First-principles data

## β-Si3N4(0001) termination carrying 6.0 NH2 + 6.0 NH per nm², surface N atom (bonded to 2 H, and to C of the adsorbate; 1.8 Å above the adsorbate-free surface's top heavy atom) beside reacted HCHO (turned into CH4NO (with NH2 from the slab, on Si)), adsorbed at an areal density of 0.67/nm²
HSE06 ΔSCF on r2SCAN+rVV10 geometries results
remark: its lab check passed, but had no case like this; other products may be lower
BE(N 1s) relative to E_vac of the surface prior to adsorption (single-line experimental calibration): 403.32 eV
N 1s BE shift from the substrate signal: 2.88 eV

## amorphous SiO2 with 4.1 OH per nm², N atom (in C6H6N; bonded to H and C, and to Si of the surface) of the adsorbed product of the step OH* + aniline → NHPh* + H2O, coverage 0.69 per nm²
PBEsol ΔSCF on r2SCAN+rVV10 geometries results
remark: its lab check passed, but had no case like this; one small patch, and a learned potential made the glass; the surface is metastable, as it has a lower form; the product may have lower forms
BE(N 1s) relative to E_vac of the surface prior to adsorption (single-line experimental calibration): 404.62 eV